DFT results

At the r2SCAN ΔSCF on r2SCAN+rVV10 geometries level, a surface Hf atom (bonded to 5 O, and to Cl of the adsorbate; 0.8 Å below the adsorbate-free surface's top heavy atom; one of 2 alike) beside reacted SiCl4 (split into Cl3Si (on Hf and O) and Cl (on Hf)) on bare m-HfO2(001) surface (at a coverage of 0.95/nm²) (remark: its lab check passed, but had no case like this; the surface is metastable, as it has a lower form; includes a rearrangement of the slab; other products may be lower; less sure for a transition metal in a compound) shows a core-level Hf 4f7/2 binding-energy shift (relative to the substrate's own line) of -0.17 eV, an initial-state part of the Hf 4f7/2 shift (relative to the substrate's own line) of -0.32 eV and a final-state (screening) part of the Hf 4f7/2 shift (relative to the substrate's own line) of 0.15 eV.